DFT results

Calculations on a (001)-oriented surface of Ge2MgPt7 in #139 with DFT-r2SCAN yield a surface energy per unit area of 1.40 J m⁻².

Calculations on Ni4O8Sr in #166 with DFT-r2SCAN yield a ΔH_f of -1.38 eV per atom.